{"formula": "gas-phase ion-pair formation e⁻ + WOF4(NHMe2) → WOF4⁻ + HNMe2⁺ + e⁻", "xc": "PBE0-D3(BJ)//ωB97X-D3(BJ)", "remark": "not checked against measurements", "thermodynamic threshold energy at 0 K [eV]": 6.91}
{"formula": "zinc-blende SiGe", "sg": "F-43m", "case": "interstitial H, an ordered alloy, net spin 1 μB at charge 0 and 0 μB at charge -1", "xc": "DD-r2SCAN", "remark": "one charge is never the lowest (negative U); such values missed their lab check", "Franck–Condon energy EFC in final charge state 0, from the ground-state geometry of initial charge state -1 [eV]": 0.10, "Huang-Rhys parameter for charge state 0, from the relaxed geometry of charge state -1": 5.6, "effective phonon energy ħΩ in charge state 0, along the 0/-1 configuration coordinate [meV]": 17, "Franck–Condon energy EFC in final charge state -1, from the ground-state geometry of initial charge state 0 [eV]": 0.12, "Huang-Rhys parameter for charge state -1, from the relaxed geometry of charge state 0": 6.4, "effective phonon energy ħΩ in charge state -1, along the 0/-1 configuration coordinate [meV]": 19}
{"formula": "H-passivated Si(001)-(2×1) with nonrebonded SB step edges", "case": "reaction SiH3(g) + H* → SiH4(g) (abstraction by a radical) at a surface Si atom at a step's edge, 4.73 nm² cell", "xc": "r2SCAN+rVV10", "remark": "not checked against measurements", "energy of the separated products relative to the separated reactants [eV]": -0.52, "pre-desorption reaction energy, from separated reactants to adsorbed products [eV]": -0.73, "desorption energy of the volatile product [eV]": 0.21}
{"formula": "the reaction SiCl3F* → SiCl3* + F* on Si-terminated NiSi2(111)", "xc": "harmonic transition-state theory on RPBE//rev-vdW-DF2", "remark": "only an estimate, as no saddle converged", "log10 of the site-normalized backward rate constant in s⁻¹ at unit coverages, 300 °C": -1.9, "common logarithm of the reaction probability per molecule striking the surface from the gas at 300 °C": -14.9}
{"formula": "N on O's site in amorphous In-Ga-Zn oxide (In:Ga:Zn = 4:1:1)", "case": "at an O site originally bonded to Ga at 1.82 Å, In at 2.11 Å, In at 2.17 Å", "xc": "r2SCAN", "remark": "a learned potential made the glass; not checked against measurements, and a related check on crystals missed; one site in one model", "reaction energy for filling the oxygen vacancy with ½N2 (charge state 0 → -1, Fermi level at the CBM, negative if favorable) [eV]": 0.87, "reaction energy for filling the oxygen vacancy with ½N2 (charge state +2 → -1, Fermi level at the CBM, negative if favorable) [eV]": 2.15}
{"formula": "tetragonal calcium palladium germanide CaPd2Ge2", "sg": "I4/mmm", "case": "r2SCAN structure", "xc": "HSE06 + Boltzmann transport with a constant mean free path", "remark": "not checked against measurements", "three-axis average of the transverse orbital MR at a field-mean free path product of 100 T nm [%]": 1.2, "three-axis average of the transverse orbital MR at a field-mean free path product of 1000 T nm [%]": 35, "orbital Δρ∥/ρ0 averaged over three axes at Bℓ = 100 T·nm [%]": 0.68, "orbital Δρ∥/ρ0 averaged over three axes at Bℓ = 1000 T·nm [%]": 18}
{"formula": "substrate-free MoS2 monolayer with sulfur vacancies on 1/16 of its top-face S sites and adsorbed MoF6", "case": "coverage 0.72 per nm², intact", "xc": "r2SCAN+rVV10", "remark": "the gap nearly closes, so it's sensitive to the cell and method", "total Bader charge summed over the adsorbate atoms, net of nuclear charge [e]": -0.16, "vacuum energy level shift on adsorption [eV]": 0.23}
{"formula": "trigonal silica (SiO2)", "sg": "P3_121", "case": "α-quartz structure, in shear on (10-11) along [-12-10], other stresses relaxed", "xc": "r2SCAN", "remark": "the indices depend on the axes' setting, which may be turned 180° about c from the usual one", "G (small strain) [GPa]": 58}
{"formula": "amorphous InGaZnO4 of low density (5.24 g/cm³)", "case": "O atom (neighbours Ga at 1.84 Å (which has 4 O), Ga at 1.84 Å (4 O), In at 2.50 Å (5 O); 2.35 Å from the defect) at interstitial H (charge -1; as H on metal; nearest metals In at 1.8 Å, In at 1.9 Å, Zn at 2.6 Å, Ga at 2.8 Å and In at 3.4 Å)", "xc": "r2SCAN", "remark": "not checked against measurements; a learned potential made the glass; usually not the lowest form at this charge; includes a lasting rearrangement of the glass; without the cell's charged background, about 0.2 eV higher per unit of positive charge; with the core hole its sign may differ", "ΔEB(O 1s, initial state) with respect to the pristine-film O average [eV]": -0.10, "change in the atom's initial-state O 1s binding energy on introducing the defect [eV]": -0.60}
{"formula": "hexagonal magnesium copper silicide Mg2Cu3Si", "sg": "P6_3/mmc", "xc": "r2SCAN", "remark": "not checked against measurements", "ballistic conductance per unit area across the (0001) plane [×10¹⁵ S/m²]": 0.655, "ballistic conductance per unit area across the (10-10) plane [×10¹⁵ S/m²]": 0.397, "ballistic conductance per unit area across the (11-20) plane [×10¹⁵ S/m²]": 0.414, "ballistic conductance per unit area across the (10-11) plane [×10¹⁵ S/m²]": 0.484, "direction-averaged specific Sharvin conductance [×10¹⁵ S/m²]": 0.512}
{"formula": "monoclinic zirconia", "sg": "P2_1/c", "case": "Zr-site Re, net spin 1 μB at charge -4 and 0 μB at charge -5", "xc": "HSE06", "remark": "one charge is never the lowest (negative U); such barriers missed their lab check, and real ones can be far lower", "classical thermal barrier for electron capture from the 1D configuration-coordinate model, starting charge state -4 [eV]": 0.02, "activation barrier for capture of an electron at charge -4, Marcus model [eV]": 0.02}
{"formula": "a-Si3N4 with mixed NH2/NH termination (restructured, 1.7 NH2 groups/nm² exchanged for F)", "case": "reaction NH2(surface) + 1/2 F2(g) → F(surface) + 1/2 N2(g) + H2(g), 1.16 nm² cell", "xc": "rev-vdW-DF2//r2SCAN+rVV10", "remark": "not checked against measurements; its edge-sharing tetrahedra may be unusually reactive; one patch of a glass that a learned potential made", "average reaction energy from zero to this coverage [eV]": -2.82}
{"formula": "Al2O3(0001) (α phase, clean surface)", "case": "surface Al atom (bonded to 3 O, and to Cl of the adsorbate; 0.2 Å above the adsorbate-free surface's top heavy atom; one of 3 alike) beside reacted SiHCl3 (split into Cl2HSi (on Al and O) and Cl (on Al)), coverage 0.73 per nm²", "xc": "r2SCAN+rVV10", "remark": "other products may be lower", "minimum Al–O bond length [Å]": 1.70, "d_max(Al–O) [Å]": 1.72, "surface–adsorbate Al–Cl bond length [Å]": 2.37}
{"formula": "cubic tantalum carbide (TaC)", "sg": "Fm-3m", "case": "Cl_i migration, at rest Cl takes a site of C and pushes that atom out, under 1 bar of Cl2, as if the solution stayed dilute and no compound formed", "xc": "r2SCAN + harmonic transition-state theory", "remark": "not checked against measurements; the small cell strains the interstitial, raising its energy; the small cell strains the saddle, raising its energy; a lower path may have been missed", "log10 permeability in atoms/(m·s) at 100 °C": -141.9, "log10 permeability in atoms/(m·s) at 400 °C": -70.9, "log10 permeability in atoms/(m·s) at 800 °C": -37.9}
{"formula": "Sn(OH)3–OSn(OH)3 + H3O⁺(aq) (Sn–O acid hydrolysis, SnO2 cluster model)", "case": "6 further explicit waters, etchant at 1 mol/L, hydrolysis", "xc": "ωB97M-V/C-PCM//B3LYP-D4", "remark": "this method missed its lab check; the metal has fewer neighbors than in many solids, so may react far more easily than its film; the metal may hold too few waters; ωB97M-V's barriers on metals are below measured ones; forms with a further bridge, which can be much lower, were left out", "activation free energy at 25 °C (largest rise from the reactants or any earlier minimum) [kJ/mol]": 49.8, "log10 of the pseudo-first-order Eyring rate constant per bond in s⁻¹ at 25 °C and 1 mol/L etchant": 4.1}
{"formula": "ZrO2 (Pca2₁) doped with Ti at 3.12% of the cation sublattice", "case": "stress-free, one quasi-random Zr31TiO64 cell, uniform polarization reversal through the tetragonal structure", "xc": "PBEsol", "remark": "the same calculation in r2SCAN+rVV10 missed its lab check; real films switch at far lower fields", "intrinsic coercive field from max. dE/dP along the path, forward switching [MV/cm]": 10.0, "homogeneous-switching coercive field from the path's steepest slope, backward [MV/cm]": 10.0}